Computed values

Calculations on MgGePSb in R3m with r²SCAN yield a computed band gap of 0.0 eV.
With HSE06, we obtain for aluminium nitride (at 10 GPa) a computed band gap of 6.0 eV. In experiments on AlN (wurtzite, P63mc) at ambient pressure, the band gap is 6.1 eV (0 K).
Calculations on BiIn2Pd2 in P3m1, trigonal with PBE yield a computed band gap of 0.0 eV.
With PBEsol, we obtain for C4GeSi6Sn in P1, triclinic (+1% biaxial strain in the (001) plane, other dimensions held) (remark: doubtful: it relaxed to a cell whose proportions differ from the given one's by over 8%) a computed band gap of 0.0 eV.
With LDA, we obtain for Cd4S2SeTe in Pmm2, orthorhombic (Pm order with 62% unlike pairs) a computed band gap of 0.3 eV.
With PBE, we obtain for GaPt2Sb in Pmn21, orthorhombic a computed band gap of 0.0 eV.
Calculations on MoSe8W3 in P-6m2, hexagonal (at 4 GPa) with HSE06@PBE yield a computed band gap of 1.0 eV.
With PBE, we obtain for Pd2PtNi5 in P4/mmm a computed band gap of 0.0 eV.